Calculated properties

We ran r²SCAN with semicore states on a Ga atom (bonded to 4 O at 1.84 to 1.87 Å) in amorphous InGaZnO4 (cooled at 3 K/ps) (defect-free, quenched sample 1) (remark: such values missed their lab check; a learned potential made the glass) and found that its C_Q (e²qQ/h) of ⁷¹Ga is 27.4 MHz.